Simulation summary

| Crystal | Space group | Theory | Result |
|---|---|---|---|
| BiScS3 | Pnma | HSE06+D3 | calculated E_gap 2.39 eV |
| ErPt | P6_3/mmc | r2SCAN | K_0 115 GPa |
| Ni2Pt7 | P-31m | r2SCAN | largest atom-resolved magnetic moment 1.25 Bohr magnetons; magnetic polarization J 0.00 T; magnitude of the spin polarization at the Fermi level 0.00 %; min(E_non-FM) − E_FM -21 meV per magnetic atom |
| Y8Co4PdSi4I7 | R3m | r2SCANh | mean atomic volume 28.1 Å^3/atom |